Calculated properties

Calculations on a two-dimensional (2D) nanosheet of orthorhombic PbO (Pnma, No. 62) (2L) with LAK yield a hole effective mass mh* harmonically averaged over directions of 2.550 m_e. Calculations on a Ti-for-Y substitution (Ti_Y) in ThSi2-type YSi2 (1/10 substitution) with HSE06 yield a DOS near EF (about ±0.4 eV) of 0.353 states/eV per atom. Calculations on the (11-20) rhombohedral RhTeS2 surface (R-3m, No. 166) (10.6 Å thick film) with HSE06 (remark: doubtful: it includes the strain energy of another functional's geometry) yield an E_surf of 0.7 J/m^2. Calculations on the (110) surface of CoNiAs (F-43m) (3.8 Å film) with PBEsol yield an E_surf of 1.6 J/m^2. With HSE06, we obtain for an Al-for-Zn substitution (Al_Zn) (4-fold site) in monoclinic Ba2Zn3In2 (C2/m, No. 12) (1/12 substitution) a ΔE_sub of -0.1 eV. Calculations on orthorhombic LaY3Hf3 (Amm2, No. 38) with r²SCAN yield a ρ of 7.905 g/cm^3, a ⟨dNN⟩ of 3.258 Å, a lattice constant a of 4.703 Å, a lattice parameter b of 4.707 Å, a cell length c of 35.72 Å and a mean interatomic distance between yttrium and its 12 nearest neighbouring atoms of 3.515 Å. Calculations on a neutral Ca-on-Au antisite in CaAu2In (Fm-3m) (32-atom cell, from the pure elements) with AM05 (remark: doubtful: it includes the strain energy of another functional's geometry) yield an E_form of 0.3 eV. Calculations on triclinic MnCo4 (P-1, No. 2) with MACE-MPA-0 (machine-learned potential) (remark: doubtful) yield a V/N of 11 A^3/atom. Calculations on monoclinic Ge2STe (P2_1/m, No. 11) with HSE06 yield a V/N of 25 A^3/atom. With HSEsol, we obtain for the (001) tetragonal Hf2Zr3C2N3 surface (I4/mmm, No. 139) (11.4 Å thick film) (remark: doubtful: it includes the strain energy of another functional's geometry) an E_surf of 1.5 J/m^2. Calculations on La substituting for Zr in C15 ZrCo2 (Fd-3m) (1 in 8) with optB88-vdW (remark: doubtful: it includes the strain energy of another functional's geometry) yield a ΔE_sub of 1.6 eV. Calculations on a neutral vacancy on the H sublattice (V_H) in monoclinic CsAsH (C2/m, No. 12) (54 atoms/cell) with HSE06 (remark: doubtful) yield a calculated maximum gap around the Fermi energy of 0.664 eV and a calculated energy separation between the highest filled and lowest empty states of 0.664 eV. Calculations on a Ta-for-Sn substitution (Ta_Sn) in fluorite-type PtSn2 (1/16 substitution) with TM yield a DOS near EF (about ±0.4 eV) of 0.392 states/eV per atom. Calculations on a neutral K-on-Tl antisite defect (K_Tl) in orthorhombic K2TlCl3 (Immm, No. 71) (30 atoms/cell) with GW (G0W0 from r²SCAN) yield a calculated maximum gap around the Fermi energy of 6.544 eV and a calculated energy separation between the highest filled and lowest empty states of 6.544 eV. With HSE06, we obtain for scheelite-type ZrGeO4 a calculated maximum gap around the Fermi energy of 5.829 eV and a calculated energy separation between the highest filled and lowest empty states of 5.829 eV. With EV93, we obtain for trigonal HgZn3S4 (P3m1, No. 156) a calculated lowest direct band-gap energy E_dir of 1.474 eV.